{"compound": "In2F3", "space_group": "C2/m", "system": "under biaxial strain of +0.75% in the (001) plane", "method": "r²SCAN", "total energy per atom referenced to zero strain [meV atom⁻¹]": 0.172, "average in-plane stress (tensile positive) [GPa]": 0.501}
{"compound": "PbSnTe2", "space_group": "P4/mmm", "system": "under biaxial strain of -1.5% in the (001) plane", "method": "PET-MAD-S 1.6 (machine-learned potential)", "total energy per atom referenced to zero strain [meV atom⁻¹]": 5.295, "average in-plane stress (tensile positive) [GPa]": -1.768}
{"compound": "SrPbH2O2ClBr", "space_group": "P3m1", "system": "+0.8% uniaxial strain along [11-20]", "method": "CHGNet 0.3.0 (machine-learned potential)", "total energy per atom referenced to zero strain [meV atom⁻¹]": 0.093, "σ (uniaxial, tension positive) [GPa]": 0.186}
{"compound": "Fr3KBr4", "space_group": "Cmmm", "system": "under uniaxial strain of +1.5% in the [010] direction", "method": "GGA-PBEsol", "total energy per atom referenced to zero strain [meV atom⁻¹]": 0.804, "σ (uniaxial, tension positive) [GPa]": 0.398}